PBEsol on rescaled r2SCAN geometries predicts that (100) cleavage through a layer of substitutional Mo on Cu sites in copper (Cu) (space group Fm-3m) (Mo areal density 3.92 nm⁻², i.e. 1 per 4 in-plane primitive cells, uncharged cell, interlayer spacing 1.79 Å at the cut) (remark: not checked against measurements; may be of another magnetic state) has a Griffith work of fracture after relaxation (both fracture surfaces together) of 4.02 J/m². PBEsol on rescaled r2SCAN geometries gives (100) cleavage through a layer of substitutional V on Mo sites in molybdenum (Mo) (space group Im-3m) (V areal density 2.52 nm⁻², i.e. 1 per 4 in-plane primitive cells, uncharged cell, interlayer spacing 1.58 Å at the cut) (remark: not checked against measurements; may be of another magnetic state) a Griffith work of fracture after relaxation (both fracture surfaces together) of 7.19 J/m². r2SCAN on rescaled PBEsol geometries predicts that (0001) cleavage through a layer of substitutional Ca on Co sites in cobalt metal (Co) (space group P63/mmc) (Ca areal density 4.78 nm⁻², i.e. 1 per 4 in-plane primitive cells, uncharged cell, interlayer spacing 1.98 Å at the cut) (remark: not checked against measurements) has a Griffith work of fracture after relaxation (both fracture surfaces together) of 1.245 J/m². RPBE on rescaled r2SCAN geometries predicts that (0001) cleavage through a layer of substitutional Mn on Ru sites in elemental ruthenium (Ru) (space group P63/mmc) (Mn areal density 3.95 nm⁻², i.e. 1 per 4 in-plane primitive cells, uncharged cell, interlayer spacing 2.13 Å at the cut) (remark: not checked against measurements) has a Griffith work of fracture after relaxation (both fracture surfaces together) of 4.70 J/m². r2SCAN+rVV10 gives cleavage along the (0001) plane of hafnium(IV) selenide (HfSe2) (space group P-3m1) (1T, fracture plane between atomic planes 3.10 Å apart, Se termination on both cleaved faces) (remark: not checked against measurements) a relaxed W_sep (1×1 cell, total for the two surfaces) of 0.308 J/m², an unrelaxed work of separation (both surfaces combined) of 0.308 J/m², a maximum traction under rigid separation of 1.46 GPa and an opening displacement at peak traction of 0.64 Å. r2SCAN+rVV10 on r2SCAN geometries predicts that cleavage along the (110) plane of tin(IV) oxide (SnO2) (space group P42/mnm) (structure type: rutile, bulk interlayer distance at the cut: 0.75 Å, termination: O on each side) (remark: not checked against measurements) has a relaxed W_sep (1×1 cell, total for the two surfaces) of 3.11 J/m², an unrelaxed work of separation (both surfaces combined) of 3.86 J/m² and an ideal cleavage strength (rigid separation, estimated at the opening where the r2SCAN stress peaks) of 28.8 GPa. PBEsol on rescaled r2SCAN geometries predicts that cleavage along the (01-11) plane of silicon(IV) oxide (SiO2) (space group P3121) (α-quartz phase, O/O termination, interlayer spacing of 0.94 Å at the cut) (remark: not checked against measurements; the slab may have begun to change phase, so it may depend on the thickness; the clean faces are a reconstruction, which may need heat to form; may depend on the slab's thickness; the indices depend on the axes' setting, which may be turned 180° about c from the usual one) has a relaxed W_sep (1×1 cell, total for the two surfaces) of 2.05 J/m². r²SCAN predicts that cleavage on the (11-20) plane of Bi (space group R-3m) (A7 structure, cut between atomic planes 2.27 Å apart) (remark: not checked against measurements; may depend on the slab's thickness) has a relaxed W_sep (1×1 cell, total for the two surfaces) of 0.970 J/m².